Computed values

Calculations on N replacing O near the interface of an amorphous Al2O3 layer on amorphous In3GaZn2O8 (in the amorphous In3GaZn2O8, 2.4 Å away from interface 1) with HSE06 hybrid DFT (remark: one site in one model; a metastable level; the glass itself may hold the carrier; includes a wider rearrangement of the stack; its depth differs with its charge; this method missed its lab check) yield a transition level above valence band of amorphous In3GaZn2O8 (+5/+4) of 2.03 eV.
Calculations on C replacing O near the interface of an amorphous HfO2 layer on amorphous In3GaZn2O8 (in the amorphous In3GaZn2O8, 0.5 Å away from interface 1) with HISS (remark: one site in one model; a metastable level in HSE06; the glass itself may hold the carrier; includes a wider rearrangement of the stack; the same calculation in HSE06 missed its lab check) yield a transition level above valence band of amorphous In3GaZn2O8 (+4/+3) of 3.18 eV.